First-principles data

formula; symmetry; system; theory; result
ordered Sr0.5Ca0.5TiO3; Pmc21; Br-for-O substitution (site 4 of 4), 1 in every 24 substituted; GGA-PBEsol; "calculated max. energy gap near E_F 2.245 eV; calculated E_gap (HOMO-LUMO) 0.000 eV"
Sc2NO; R-3m; Lu-for-Sc substitution, 1 in every 26 substituted; r2SCAN+SOC; density of states within about 0.4 eV of the Fermi energy 0.258 states/eV per atom
Sn2Ge3C; P3m1; (11-20) surface, 5.9 Å film; GGA-PBEsol; density of states within about 0.2 eV of the Fermi energy 0.388 states/eV per atom
BaLa2Co; R-3m; (11-20)-oriented surface, 8.1 Å thick; r²SCAN; density of states within about 0.2 eV of the Fermi energy 1.343 states/eV per atom